Simulation summary

At the harmonic transition-state theory on r²SCAN+rVV10//rev-vdW-DF2 level, AlCl₂I* → AlClI* + Cl* on the Al-terminated Ni₂Al₃(10-11) surface (remark: the same calculation in rev-vdW-DF2 missed its lab check on barriers) shows a log10 of the forward rate constant in s⁻¹ at 200 °C of 8.2, a log10 of the forward rate constant in s⁻¹ at 300 °C of 9.1, a log10 of the forward rate constant in s⁻¹ at 400 °C of 9.7, a log10 of the reverse rate constant in s⁻¹ at 300 °C, per site at unit coverages of 9.7 and a log10 of the fraction of gas-phase collisions with the surface that lead to reaction at 300 °C of 0.0.

At the harmonic transition-state theory on optB88-vdW//rev-vdW-DF2 level, the reaction SiI2CH3* → SiICH3* + I* on Sc/Si-terminated ScSi(010) (axes c < a < b) (remark: the same calculation in rev-vdW-DF2 missed its lab check on barriers; further bonds break past the saddle) shows a log10 of the forward rate constant in s⁻¹ at 200 °C of 5.7, a log10 of the forward rate constant in s⁻¹ at 300 °C of 7.1 and a log10 of the forward rate constant in s⁻¹ at 400 °C of 8.0.

According to harmonic transition-state theory on r²SCAN+rVV10//rev-vdW-DF2, *RhCl₃ → *RhCl₂ + *Cl on C₂H₅*-precovered Rh(111), 5.0 C₂H₅* nm⁻² (1.01 nm² cell) (remark: the same calculation in rev-vdW-DF2 missed its lab check on clean surfaces' barriers; an adsorbed state may be short-lived; it may split as it lands; no saddle, and the path may rise further; the slab's lower magnetic state isn't used; may be too fast, as any rise to the separated fragments isn't counted) has a log10 of the forward rate constant in s⁻¹ at 200 °C of 10.1, a log10 of the forward rate constant in s⁻¹ at 300 °C of 10.4 and a log10 of the forward rate constant in s⁻¹ at 400 °C of 10.7.

According to harmonic transition-state theory on rev-vdW-DF2, HI(ads) → H(ads) + I(ads) over Ir(111) at 2.9 nm⁻² PF₃ precoverage (1.03 nm² cell) (remark: this method missed its lab check on clean surfaces' barriers; the saddle is mainly another motion than the bond's breaking) has a log10 of the forward rate constant in s⁻¹ at 200 °C of 11.5, a log10 of the forward rate constant in s⁻¹ at 300 °C of 11.7, a log10 of the forward rate constant in s⁻¹ at 400 °C of 11.8 and a log10 of the reverse rate constant in s⁻¹ at 300 °C, per site at unit coverages of -1.7.

According to harmonic transition-state theory on RPBE//rev-vdW-DF2, the reaction Ru(cymene)(tmm)* → Ru(tmm)* + cymene* on Ru(0001) precovered with 7.5 O per nm² (1.59 nm² cell, cymene: p-cymene, tmm: trimethylenemethane) (remark: the path may rise further; only an estimate, as no saddle converged; may be too fast, as any rise to the separated fragments isn't counted; the reactant is unbound in this method, so this means little) has a log10 of the forward rate constant in s⁻¹ at 200 °C of -8.6, a log10 of the forward rate constant in s⁻¹ at 300 °C of -5.0 and a log10 of the forward rate constant in s⁻¹ at 400 °C of -2.4.

According to harmonic transition-state theory on rev-vdW-DF2, the reaction ZrCpCl3* + SiCl3* → ZrCpCl2* + SiCl4* on Si-terminated ZrSi2(021) (axes c < a < b) (remark: this method missed its lab check on barriers; only an estimate, as no saddle converged; further bonds break past the saddle) has a log10 of the site-normalized forward rate constant in s⁻¹ at unit coverages, 200 °C of 5.4, a log10 of the site-normalized forward rate constant in s⁻¹ at unit coverages, 300 °C of 6.7, a log10 of the site-normalized forward rate constant in s⁻¹ at unit coverages, 400 °C of 7.5 and a log10 of the reverse rate constant in s⁻¹ at 300 °C, per site at unit coverages of 12.6.

At the harmonic transition-state theory on rev-vdW-DF2 level, the reaction AlH3(N(CH3)3)* → AlH2(N(CH3)3)* + H* on Al-terminated Al3Ta(110) precovered with 7.2 Br per nm² (1.4 nm² cell) (remark: this method missed its lab check on clean surfaces' barriers; the surface itself rearranges; the layer has a lower arrangement that the search missed; may include a further rebuilding of the surface; may be too fast, as any rise to the separated fragments isn't counted) shows a log10 of the forward rate constant in s⁻¹ at 200 °C of 3.5, a log10 of the forward rate constant in s⁻¹ at 300 °C of 4.8 and a log10 of the forward rate constant in s⁻¹ at 400 °C of 5.8.

At the harmonic transition-state theory on RPBE//rev-vdW-DF2 level, the reaction MoHCp(CO)3* → MoH(cyclo[CCHCHCHCH])(CO)3* + H* on Mo(110) precovered with 11.4 O per nm² (1.75 nm² cell) (remark: a bond is so stretched that an adsorbate may be little more than its pieces; it may split as it lands; the layer has a lower arrangement that the search missed; the barrier may be far too high, as the path may not begin at the reactant's lowest pose; may be too fast, as any rise to the separated fragments isn't counted) shows a log10 of the forward rate constant in s⁻¹ at 200 °C of -13.2, a log10 of the forward rate constant in s⁻¹ at 300 °C of -8.7 and a log10 of the forward rate constant in s⁻¹ at 400 °C of -5.5.

According to harmonic transition-state theory on r²SCAN+rVV10//rev-vdW-DF2, the dissociation step *CH₂NH₂ → *CH₂ + *NH₂ on the (110) facet of CoSi₂ terminated by both Co and Si (remark: the same calculation in rev-vdW-DF2 missed its lab check on barriers) has a log10 of the forward rate constant in s⁻¹ at 200 °C of 3.2, a log10 of the forward rate constant in s⁻¹ at 300 °C of 5.0, a log10 of the forward rate constant in s⁻¹ at 400 °C of 6.3 and a log10 of the reverse rate constant in s⁻¹ at 300 °C, per site at unit coverages of -4.6.

According to harmonic transition-state theory on RPBE//rev-vdW-DF2, adsorbed Al(CH₃)ClI splitting into adsorbed AlClI and CH₃ on the η2-CuAl(001) slab (Al/Cu-terminated, axes b < c < a) (remark: no saddle was found on the path) has a log10 of the forward rate constant in s⁻¹ at 200 °C of 7.4, a log10 of the forward rate constant in s⁻¹ at 300 °C of 8.6, a log10 of the forward rate constant in s⁻¹ at 400 °C of 9.4, a log10 of the reverse rate constant in s⁻¹ at 300 °C, per site at unit coverages of 11.1 and a log10 of the fraction of gas-phase collisions with the surface that lead to reaction at 300 °C of 0.0.

According to harmonic transition-state theory on optB88-vdW//rev-vdW-DF2, SiFN(CH₃)₂* → N(CH₃)₂* + SiF* on the Si-terminated HfSi(210) surface (b < c < a) (remark: the same calculation in rev-vdW-DF2 missed its lab check on barriers; the saddle has no imaginary mode on a rigid slab) has a log10 of the forward rate constant in s⁻¹ at 200 °C of 3.0, a log10 of the forward rate constant in s⁻¹ at 300 °C of 5.0, a log10 of the forward rate constant in s⁻¹ at 400 °C of 6.4 and a log10 of the reverse rate constant in s⁻¹ at 300 °C, per site at unit coverages of 9.8.

At the harmonic transition-state theory on optB88-vdW//rev-vdW-DF2 level, RuCl₂(CO)₃(ads) → RuCl(CO)₃(ads) + Cl(ads) on RuAl(110) with mixed Al/Ru termination (remark: the same calculation in rev-vdW-DF2 missed its lab check on barriers; the barrier may be too low, as DFT didn't follow the whole path; it probably has a faster way to split) shows a log10 of the forward rate constant in s⁻¹ at 200 °C of 10.7, a log10 of the forward rate constant in s⁻¹ at 300 °C of 10.9, a log10 of the forward rate constant in s⁻¹ at 400 °C of 11.0, a log10 of the reverse rate constant in s⁻¹ at 300 °C, per site at unit coverages of 5.5 and a log10 of the fraction of gas-phase collisions with the surface that lead to reaction at 300 °C of 0.0.

At the harmonic transition-state theory on rev-vdW-DF2 level, the reaction Hf(MeCp)(CH3)* → Hf(CH3)* + (MeCp)* on Hf/N-terminated HfN(100) (remark: this method missed its lab check on barriers; DFT didn't follow the whole path) shows a log10 of the forward rate constant in s⁻¹ at 200 °C of -4.9, a log10 of the forward rate constant in s⁻¹ at 300 °C of -1.9, a log10 of the forward rate constant in s⁻¹ at 400 °C of 0.3 and a log10 of the reverse rate constant in s⁻¹ at 300 °C, per site at unit coverages of 8.8.

At the harmonic transition-state theory on RPBE//rev-vdW-DF2 level, the reaction SiFI3* → SiI3* + F* on Si-terminated Mo5Si3(110) (remark: the path may rise further; only an estimate, as no saddle converged; further bonds break past the saddle; the reactant is unbound in this method, so this means little) shows a log10 of the forward rate constant in s⁻¹ at 200 °C of 11.7, a log10 of the forward rate constant in s⁻¹ at 300 °C of 11.8 and a log10 of the forward rate constant in s⁻¹ at 400 °C of 11.9.

At the harmonic transition-state theory on optB88-vdW//rev-vdW-DF2 level, the step Si₃H₈* → SiH₃SiHSiH₃* + H* on O-precovered CsCl-type RuSi(110) (Ru/Si termination, 12.3 O nm⁻²) (0.97 nm² cell) (remark: the same calculation in rev-vdW-DF2 missed its lab check on clean surfaces' barriers; the surface itself rearranges; the layer rearranges into a lower form than its reference; an adsorbed state may be short-lived; it may split as it lands; the layer has a lower arrangement that the search missed; the barrier may be too high, as the path starts above the reactants' lowest state; counts from the reactant's rearranged layer; the top may be too high, as its layer is in a higher form than the reactant's; the search may have missed a lower arrangement of the layer; may include a further rebuilding of the surface; a lower path, on which other bonds change too, may exist) shows a log10 of the forward rate constant in s⁻¹ at 200 °C of 3.4, a log10 of the forward rate constant in s⁻¹ at 300 °C of 4.9 and a log10 of the forward rate constant in s⁻¹ at 400 °C of 5.9.

According to harmonic transition-state theory on optB88-vdW//rev-vdW-DF2, the reaction MoF5* → MoF4* + F* on Si-terminated tetragonal MoSi2(112) precovered with 6.5 Cl per nm² (1.24 nm² cell) (remark: the same calculation in rev-vdW-DF2 missed its lab check on clean surfaces' barriers; the surface itself rearranges; the layer rearranges into a higher form than its reference, and a lower one may exist; may include a further rebuilding of the surface; may be too fast, as any rise to the separated fragments isn't counted) has a log10 of the forward rate constant in s⁻¹ at 200 °C of 5.5, a log10 of the forward rate constant in s⁻¹ at 300 °C of 6.5, a log10 of the forward rate constant in s⁻¹ at 400 °C of 7.1 and a log10(reaction probability per collision from the gas) at 300 °C, site blocking by the layer ignored of -0.1.

At the harmonic transition-state theory on optB88-vdW//rev-vdW-DF2 level, Si₂Cl₆* → 2 SiCl₃* over I-covered, Si-terminated TaSi₂(10-12) at an I density of 5.2 nm⁻² (1.53 nm² cell) (remark: the same calculation in rev-vdW-DF2 missed its lab check on clean surfaces' barriers; only an estimate, as no saddle converged; may be too fast, as any rise to the separated fragments isn't counted) shows a log10 of the forward rate constant in s⁻¹ at 200 °C of -8.5, a log10 of the forward rate constant in s⁻¹ at 300 °C of -4.5, a log10 of the forward rate constant in s⁻¹ at 400 °C of -1.7 and a log10(reaction probability per collision from the gas) at 300 °C, site blocking by the layer ignored of -15.1.

According to harmonic transition-state theory on RPBE//rev-vdW-DF2, the reaction CCHCHCO* → CHCHC* + CO* on Pt(111) has a log10 of the forward rate constant in s⁻¹ at 200 °C of 2.6, a log10 of the forward rate constant in s⁻¹ at 300 °C of 4.4, a log10 of the forward rate constant in s⁻¹ at 400 °C of 5.7 and a log10 of the reverse rate constant in s⁻¹ at 300 °C, per site at unit coverages of 2.4.

At the harmonic transition-state theory on rev-vdW-DF2 level, dissociation of adsorbed Ni(CH₂CHCH₂)₂ into Ni(CH₂CHCH₂)(CH₂CHCH)* and H* on Ni-terminated δ-Ni₂Si(100) (lattice parameters b < a < c) bearing 4.8 I atoms per nm² (1.05 nm² cell) (remark: this method missed its lab check on clean surfaces' barriers; close to its periodic image, so may depend on the cell's size; may be too fast, as any rise to the separated fragments isn't counted) shows a log10 of the forward rate constant in s⁻¹ at 200 °C of 3.9, a log10 of the forward rate constant in s⁻¹ at 300 °C of 5.4 and a log10 of the forward rate constant in s⁻¹ at 400 °C of 6.4.

According to harmonic transition-state theory on optB88-vdW//rev-vdW-DF2, the reaction dmap* → CH3N(CH3)CH2C(CH3)O* + H* on Al-terminated NiAl(100) (dmap: 1-dimethylamino-2-propoxide) (remark: the same calculation in rev-vdW-DF2 missed its lab check on barriers; the barrier may be too low, as DFT didn't follow the whole path) has a log10 of the forward rate constant in s⁻¹ at 200 °C of 5.1, a log10 of the forward rate constant in s⁻¹ at 300 °C of 6.5, a log10 of the forward rate constant in s⁻¹ at 400 °C of 7.5 and a log10 of the reverse rate constant in s⁻¹ at 300 °C, per site at unit coverages of 2.2.

According to harmonic transition-state theory on optB88-vdW//rev-vdW-DF2, CH₃CH(CH₃)O(ads) → CH₃CHCH₃(ads) + O(ads) on Ti₅Si₃(0001) with mixed Si/Ti termination (remark: the same calculation in rev-vdW-DF2 missed its lab check on barriers; the program warned about an electronic state) has a log10 of the forward rate constant in s⁻¹ at 200 °C of 7.8, a log10 of the forward rate constant in s⁻¹ at 300 °C of 8.9 and a log10 of the forward rate constant in s⁻¹ at 400 °C of 9.7.

According to harmonic transition-state theory on RPBE//rev-vdW-DF2, W(CH₃)₆* splitting into W(CH₃)₅* and CH₃* on the (112) facet of tetragonal WSi₂, Si-terminated, with 7.2 H per nm² preadsorbed (1.24 nm² cell) (remark: may be too fast, as any rise to the separated fragments isn't counted; the reactant is unbound in this method, so this means little) has a log10 of the forward rate constant in s⁻¹ at 200 °C of 7.6, a log10 of the forward rate constant in s⁻¹ at 300 °C of 8.6 and a log10 of the forward rate constant in s⁻¹ at 400 °C of 9.3.

According to harmonic transition-state theory on optB88-vdW//rev-vdW-DF2, the reaction SiI₃OC(CH₃)(CHC(CH₃)(O))* → SiI₂OC(CH₃)(CHC(CH₃)(O))* + I* on Ni/Si-terminated NiSi(010) (axes b < a < c) (remark: the same calculation in rev-vdW-DF2 missed its lab check on barriers; a lower, chelated state may have been missed; the barrier may be too low, as DFT didn't follow the whole path; it probably has a faster way to split) has a log10 of the forward rate constant in s⁻¹ at 200 °C of 9.8, a log10 of the forward rate constant in s⁻¹ at 300 °C of 10.4 and a log10 of the forward rate constant in s⁻¹ at 400 °C of 10.8.

According to harmonic transition-state theory on RPBE//rev-vdW-DF2, the reaction CoH(PF3)4* + H* → Co(PF3)4* + H2* on Co/Si-terminated CoSi(100) precovered with 10.2 H per nm² (1.56 nm² cell) (remark: may be too fast, as any rise to the separated fragments isn't counted) has a log10 of the site-normalized forward rate constant in s⁻¹ at unit coverages, 200 °C of 4.5, a log10 of the site-normalized forward rate constant in s⁻¹ at unit coverages, 300 °C of 5.9 and a log10 of the site-normalized forward rate constant in s⁻¹ at unit coverages, 400 °C of 6.9.